- hexagonal Y3IrAl3GeSi (P-6, #174): DFT (r2SCAN) colour CIELAB (L*) 75, colour CIELAB (a*) 1, colour CIELAB (b*) -1, colour CIELAB (C*) 2
- tetragonal yttrium scandium zirconium oxide (Y2ScZrO) (P4/mmm, #123): DFT (r2SCAN) volume 21.8 Å³/atom